First-principles data

Within r²SCAN, Na3HF2 (Immm) is found to have a ΔE_f of -2.06 eV/atom. Ni2Ru2GeSi (#99) was studied in GGA-PBEsol, where its ΔE_f equals -0.29 eV/atom. TaCs3S2Po2 (#42) was studied in GGA-PBEsol, where its lowest zone-centre optic mode frequency (negative when imaginary) equals 28.40 cm⁻¹, its average high-frequency dielectric constant equals 4.418 and its polarization-averaged long-wavelength refractive index equals 2.102. ZnCd5S2Te4 (#156) was studied in r2SCAN+SOC, where its direction-averaged hole mass m_h (harmonic mean) equals 0.192 m0. Hg5S3Te2 (#44) was studied in GGA-PBEsol (remark: metallic, and in good metals electrons carry most of the heat; the lattice part leaves out scattering by electrons, so may be too high), where its lowest zone-centre optic mode frequency (negative when imaginary) equals 16.15 cm⁻¹, its lattice thermal conductivity (κ_xx + κ_yy + κ_zz)/3 at room temperature equals 0.692 W/(m K) and its directionally averaged lattice thermal conductivity at room temperature without isotope scattering equals 0.693 W/(m K). Within HSE12s, Ti4ZrC5 (#87) (on the lattice of TaTi4C5) is found to have a computed bandgap energy of 0.00 eV. ZnBaH2O2At2 (#8) was studied in DFT-LDA, where its computed minimum vertical band gap equals 2.294 eV. Au2Sr2AsPO8 (#38) was studied in r²SCAN, where its computed bandgap energy equals 1.78 eV. HfK2F4BrCl (#8) (at 1.5 GPa) was studied in N12-SX, where its computed bandgap energy equals 6.72 eV. AlGa4InNSb5 (#8) was studied in GGA-PBEsol, where its ΔE_f equals -0.02 eV/atom. Within MN15-L, half-Heusler CuMgSb is found to have an electronic DOS in a window of about ±0.4 eV centered on the Fermi energy of 0.105 states/eV per atom. Within SevenNet-l3i5 (machine-learned potential), AlCu2Mo (#10) is found to have a mean atomic volume of 13.9 A^3/atom. Within SOGGA, HfSnK2Se4 (#10) (+3.38% shear strain between [100] and [010]) (remark: without LO-TO splitting) is found to have a highest phonon wavenumber at q = 0 (without LO–TO splitting) of 183 cm⁻¹. Within DFT-LDA, VZrB4 (#71) (on the lattice of TaVB4) is found to have an electronic DOS in a window of about ±0.2 eV centered on the Fermi energy of 0.319 states/eV per atom. Within PET-MAD-S 1.6+D3(BJ) (machine-learned potential), Sr4TeSe3 (R-3m) is found to have a mean atomic volume of 31.8 A^3/atom. Within optPBE-vdW, TaVPd2 (P4mm) is found to have a computed bandgap energy of 0.00 eV.